Computed values

According to PET-OMAD-S+D3(BJ) (machine-learned potential), AlIn3N4 [Cm] (biaxially strained by -2.25% in the (010) plane) has a volume of 13.5 Å³ per atom.